DFT results

tin platinum sulfide (SnPtS$_{4}$) (P$\bar{3}$m1) by r²SCAN+rVV10 -> atomic volume 21.0 Å3/atom